## wurtzite GaN [P6_3mc], Sn-vacancy pair (SnGa–VGa), most stable configuration of each charge state
r²SCAN results
remark: not checked against measurements
lowest principal elastic dipole moment at charge -2 and EF = Ev (positive sign: defect expands the lattice): 8.9 eV
middle of the three eigenvalues of the elastic dipole P, charge state q = -2, Fermi level pinned at the VBM, P > 0 for expansion: 10.3 eV
maximum eigenvalue of the elastic dipole tensor Pij for q = -2 and EF = E_VBM (positive = expansive): 11.8 eV

## cubic Y2O3, Zr-O pair (Zr_Y–O_i), most stable configuration of each charge state
DD-r²SCAN results
remark: not checked against measurements
lowest principal elastic dipole moment at charge +1 and EF = Ev (positive sign: defect expands the lattice): -6.0 eV
middle of the three eigenvalues of the elastic dipole P, charge state q = +1, Fermi level pinned at the VBM, P > 0 for expansion: 1.3 eV
maximum eigenvalue of the elastic dipole tensor Pij for q = +1 and EF = E_VBM (positive = expansive): 5.7 eV

## β-Ga2O3 [C2/m], Al on Ga's site next to Mg on Ga's site, in its lowest form at each charge
DD-r²SCAN results
remark: the supercell may bias an open shell's anisotropy; not checked against measurements
minimum principal component of the elastic dipole tensor for q = 0 (positive = expansive): -0.1 eV
second-largest principal component of the elastic dipole tensor for charge state 0 (positive if the defect expands the lattice): 1.3 eV
largest eigenvalue of the defect force-dipole tensor at charge 0 (positive when the defect expands the lattice): 1.9 eV

## alpha-Al2O3, Cl-N pair (ClO–NO), most stable configuration of each charge state
HSE06 results
remark: not checked against measurements
minimum principal component of the elastic dipole tensor for q = 0 (positive = expansive): 14.5 eV
second-largest principal component of the elastic dipole tensor for charge state 0 (positive if the defect expands the lattice): 22.8 eV
largest eigenvalue of the defect force-dipole tensor at charge 0 (positive when the defect expands the lattice): 29.6 eV

## monoclinic HfO2 [P2_1/c], S-S pair (SO–SO), most stable configuration of each charge state
HSE06 results
remark: not checked against measurements
lowest principal elastic dipole moment at charge +2 and EF = Ev (positive sign: defect expands the lattice): 3.8 eV
middle of the three eigenvalues of the elastic dipole P, charge state q = +2, Fermi level pinned at the VBM, P > 0 for expansion: 14.1 eV
maximum eigenvalue of the elastic dipole tensor Pij for q = +2 and EF = E_VBM (positive = expansive): 33.4 eV

## alpha-quartz SiO2, Al-Al pair (AlSi–AlSi), most stable configuration of each charge state
r²SCAN results
remark: not checked against measurements
minimum principal component of the elastic dipole tensor for q = 0 (positive = expansive): -7.9 eV
second-largest principal component of the elastic dipole tensor for charge state 0 (positive if the defect expands the lattice): 9.8 eV
largest eigenvalue of the defect force-dipole tensor at charge 0 (positive when the defect expands the lattice): 12.6 eV